First-principles data

Task: estimate the optB88-vdW result for GeBiSbSe4 (space group R3m).
Answer: effective mass of electrons 0.17 m_0